First-principles data

r²SCAN-D4//ωB97X-D3(BJ) run on gas-phase dissociative electron attachment e⁻ + VO(OiPr)2 → V(OiPr)2⁻ + O (remark: not checked against measurements) finished: thermochemical reaction threshold ΔE(0 K) = 6.32 eV
r²SCAN-D4//ωB97X-D3(BJ) run on fragmentation of an isolated B(SiH3)Cl2 molecule into BCl2⁻ and SiH3 upon electron attachment (remark: not checked against measurements) finished: thermochemical reaction threshold ΔE(0 K) = 2.26 eV
ωB97M-V//ωB97X-D3(BJ) run on gas-phase dissociative ionization e⁻ + HfCp2Cl → HfCp2⁺ + Cl + 2 e⁻ (remark: not checked against measurements) finished: thermochemical reaction threshold ΔE(0 K) = 10.74 eV
r²SCAN-D4//ωB97X-D3(BJ) run on electron-impact cracking of CFBr2 gas to CBr2⁺ + F + 2e⁻ (remark: not checked against measurements) finished: thermochemical reaction threshold ΔE(0 K) = 12.99 eV
PBE0-D3(BJ)//ωB97X-D3(BJ) run on the gas-phase dissociative ionization e⁻ + CF2ClI → CF2Cl⁺ + I + 2 e⁻ finished: thermochemical reaction threshold ΔE(0 K) = 10.54 eV
ωB97M-V//ωB97X-D3(BJ) run on O atom elimination from H2NO upon gas-phase electron capture to leave the NH2⁻ anion (remark: not checked against measurements) finished: thermochemical reaction threshold ΔE(0 K) = 3.25 eV
r²SCAN-D4//ωB97X-D3(BJ) run on the gas-phase dissociative electron attachment e⁻ + Si(vinyl)Cl → Si(vinyl) + Cl⁻ (remark: not checked against measurements) finished: thermochemical reaction threshold ΔE(0 K) = 0.86 eV
CCSD(T)//ωB97X-D3(BJ) run on gas-phase dissociative electron attachment e⁻ + AsH2Et → AsHEt⁻ + H (remark: not checked against measurements) finished: thermochemical reaction threshold ΔE(0 K) = 2.07 eV
PBE0-D3(BJ)//ωB97X-D3(BJ) run on the gas-phase dissociative ionization e⁻ + SnMeBr → SnMe + Br⁺ + 2 e⁻ (remark: not checked against measurements) finished: thermochemical reaction threshold ΔE(0 K) = 15.22 eV
r²SCAN-D4//ωB97X-D3(BJ) run on electron-impact cracking of HO2 gas to O2⁺ + H + 2e⁻, parent molecule: hydroperoxyl radical (remark: not checked against measurements) finished: thermochemical reaction threshold ΔE(0 K) = 14.33 eV
PBE0-D3(BJ)//ωB97X-D3(BJ) run on Br⁻ production by DEA to gas-phase BBr2 with BBr as the neutral fragment (remark: not checked against measurements) finished: thermochemical reaction threshold ΔE(0 K) = -0.17 eV
B2GP-PLYP-D3(BJ)//ωB97X-D3(BJ) run on gas-phase dissociative ionization e⁻ + HfH(NMe2)3 → HfH(NMe2)2 + NMe2⁺ + 2 e⁻ (remark: not checked against measurements; a ground state's spin is unsure; the ion is taken intact, though it has a lower isomer) finished: thermochemical reaction threshold ΔE(0 K) = 13.20 eV
B2GP-PLYP-D3(BJ)//ωB97X-D3(BJ) run on gas-phase dissociative ionization e⁻ + ZnH(OMe) → Zn(OMe)⁺ + H + 2 e⁻ (remark: not checked against measurements) finished: thermochemical reaction threshold ΔE(0 K) = 11.71 eV
B2GP-PLYP-D3(BJ)//ωB97X-D3(BJ) run on gas-phase EI fragmentation pathway CF2CFCF2 + e⁻ → [C2F3]⁺ + CF2 + 2e⁻, parent molecule: pentafluoroallyl radical (remark: not checked against measurements; a ground state's spin is unsure) finished: thermochemical reaction threshold ΔE(0 K) = 13.22 eV
B2GP-PLYP-D3(BJ)//ωB97X-D3(BJ) run on gas-phase dissociative electron attachment e⁻ + AlCl3(PMe3) → AlCl2(PMe3)⁻ + Cl (remark: not checked against measurements) finished: thermochemical reaction threshold ΔE(0 K) = 4.06 eV
ωB97M-V//ωB97X-D3(BJ) run on gas-phase dissociative electron attachment e⁻ + Si(CH2SiMe3)(OMe)3 → Si(OMe)3⁻ + CH2SiMe3 (remark: not checked against measurements) finished: thermochemical reaction threshold ΔE(0 K) = 2.78 eV
PBE0-D3(BJ)//ωB97X-D3(BJ) run on the gas-phase dissociative ionization e⁻ + SbHCl2 → SbCl2 + H⁺ + 2 e⁻ (remark: not checked against measurements) finished: thermochemical reaction threshold ΔE(0 K) = 16.13 eV
r²SCAN-D4//ωB97X-D3(BJ) run on electron-induced ion-pair dissociation of gaseous Co(CO)2 into CO⁺ and Co(CO)⁻ (remark: not checked against measurements; the double hybrid and the other functionals disagree) finished: thermochemical reaction threshold ΔE(0 K) = 14.88 eV
PBE0-D3(BJ)//ωB97X-D3(BJ) run on the gas-phase dissociative ionization e⁻ + HfI(NMe2)2 → HfI(NMe2)⁺ + NMe2 + 2 e⁻ (remark: not checked against measurements) finished: thermochemical reaction threshold ΔE(0 K) = 10.30 eV
B2GP-PLYP-D3(BJ)//ωB97X-D3(BJ) run on the gas-phase dissociative ionization e⁻ + Ge(OH)(OiPr) → Ge(OiPr)⁺ + OH + 2 e⁻ (remark: not checked against measurements) finished: thermochemical reaction threshold ΔE(0 K) = 10.71 eV
PBE0-D3(BJ)//ωB97X-D3(BJ) run on gas-phase dissociative electron attachment e⁻ + RuCpH → RuCp + H⁻ (remark: not checked against measurements) finished: thermochemical reaction threshold ΔE(0 K) = 2.49 eV
B2GP-PLYP-D3(BJ)//ωB97X-D3(BJ) run on dissociative (e,2e) reaction of gas-phase ReF4 leading to neutral ReF3 and the F⁺ ion (remark: not checked against measurements) finished: thermochemical reaction threshold ΔE(0 K) = 21.96 eV
CCSD(T)//ωB97X-D3(BJ) run on reaction SeH(CF3)(g) + e⁻ → SeH(g) + CF3⁺(g) + 2e⁻ (remark: not checked against measurements) finished: thermochemical reaction threshold ΔE(0 K) = 11.75 eV
PBE0-D3(BJ)//ωB97X-D3(BJ) run on gas-phase dissociative ionization e⁻ + SbMe2 → SbMe⁺ + CH3 + 2 e⁻ (remark: not checked against measurements) finished: thermochemical reaction threshold ΔE(0 K) = 10.23 eV
PBE0-D3(BJ)//ωB97X-D3(BJ) run on gas-phase ion-pair formation e⁻ + Zr(CF3)(OMe)3 → Zr(CF3)(OMe)2⁺ (rearranged) + OCH3⁻ + e⁻ (remark: not checked against measurements) finished: thermochemical reaction threshold ΔE(0 K) = 8.63 eV
r²SCAN-D4//ωB97X-D3(BJ) run on the gas-phase dissociative electron attachment e⁻ + MgF(NH2) → Mg(NH2) + F⁻ (remark: not checked against measurements) finished: thermochemical reaction threshold ΔE(0 K) = 2.67 eV
CCSD(T)//ωB97X-D3(BJ) run on I atom elimination from HfCl2I upon gas-phase electron capture to leave the HfCl2⁻ anion (remark: not checked against measurements; includes a large, rough spin-orbit shift) finished: thermochemical reaction threshold ΔE(0 K) = 2.21 eV
B2GP-PLYP-D3(BJ)//ωB97X-D3(BJ) run on Br atom elimination from CoBr3 upon gas-phase electron capture to leave the CoBr2⁻ anion (remark: not checked against measurements) finished: thermochemical reaction threshold ΔE(0 K) = -1.60 eV
B2GP-PLYP-D3(BJ)//ωB97X-D3(BJ) run on gas-phase dissociative electron attachment e⁻ + SnH2Me → SnH2⁻ + CH3 (remark: not checked against measurements) finished: thermochemical reaction threshold ΔE(0 K) = 0.55 eV
PBE0-D3(BJ)//ωB97X-D3(BJ) run on the gas-phase dissociative ionization e⁻ + InMe2(PH3) → InMe2⁺ + PH3 + 2 e⁻ (remark: not checked against measurements) finished: thermochemical reaction threshold ΔE(0 K) = 6.08 eV
B2GP-PLYP-D3(BJ)//ωB97X-D3(BJ) run on the gas-phase dissociative electron attachment e⁻ + CuCp(NMe3) → CuCp⁻ + NMe3 (remark: not checked against measurements; a structure keeps a stray imaginary mode) finished: thermochemical reaction threshold ΔE(0 K) = 0.88 eV
ωB97M-V//ωB97X-D3(BJ) run on gas-phase dissociative electron attachment e⁻ + EtPO3H2 → CH2P(O)(OH)2 + CH3⁻, parent molecule: ethylphosphonic acid (remark: not checked against measurements) finished: thermochemical reaction threshold ΔE(0 K) = 3.83 eV